Computed values

At the HSE06 level, an Al-vacancy complex in diamond cubic Si (most stable configuration of each charge state) (remark: energies and stresses disagree on it) shows a dε(+1/0)/dP, referenced to the VBM of -56 meV/GPa and a pressure coefficient of the depth of the (+1/0) charge transition level below the conduction band edge of 39 meV/GPa.